DFT results

CrPt6Sb [P4/mmm], neutral Cr vacancy, 32-atom cell, from the pure elements by MS-PBEl (remark: doubtful: it includes the strain energy of another functional's geometry) -> defect formation enthalpy ΔHf 1.59 eV
Pt5AlSi [P4/mmm, tetragonal], neutral platinum vacancy (12-fold site), 28-atom cell, chemical potentials of the pure elements by PET-OMat-S (machine-learned potential) -> defect formation enthalpy ΔHf 0.91 eV